Computed values

Compound  Space group  Method  Result
Ge3Mg4Sr  P4/mmm  SevenNet-0 (machine-learned potential)  bulk elastic modulus 47 GPa
Pt8Sn  I4/mmm  GFN1-xTB (tight binding)  minimum optical phonon frequency ω_min at the Γ point (imaginary modes negative) 74.21 cm⁻¹